{"compound": "Sc4Rh3Ga", "space_group": "No. 123", "method": "r2SCAN", "bulk modulus B0 [GPa]": 128}
{"compound": "CuGaTeS", "space_group": "No. 24", "method": "r2SCAN", "bulk modulus B0 [GPa]": 66}